Computed values

tetragonal VTiO<sub>4</sub> (space group I-4m2, No. 119), I-4m2 starting geometry by PBE -> DOS near E<sub>F</sub> (about ±0.2 eV) 0.549 states/eV per atom, electron spin polarization in an energy window around E<sub>F</sub> 95.44 %, maximum local spin moment 0.977 Bohr magnetons
tetragonal ZnCd<sub>2</sub>MgSe<sub>4</sub> (space group I-4, No. 82), (001) biaxial strain, ε = +1.2% by PET-OMat-S (machine-learned potential) -> E<sub>strained</sub> − E<sub>unstrained</sub> 1.261 meV per atom, mean in-plane stress (negative in compression) 0.605 GPa
BP (space group R-3m) by PET-OMat-S+D3(BJ) (machine-learned potential) -> bulk modulus 162 GPa [measured: BP (F-43m): bulk modulus 169 GPa]
trigonal Ti<sub>2</sub>ZrSr<sub>3</sub>O<sub>9</sub> (space group P-3m1, No. 164) by MACE-MPA-0+D3(BJ) (machine-learned potential) -> Hill-averaged shear modulus G<sub>H</sub> 100.5 GPa, modulus of elasticity (Hill average) 251.9 GPa, elastic modulus C<sub>11</sub> 304.3 GPa, elastic modulus C<sub>12</sub> 104.1 GPa, elastic modulus C<sub>13</sub> 108.4 GPa, elastic modulus C<sub>33</sub> 277.4 GPa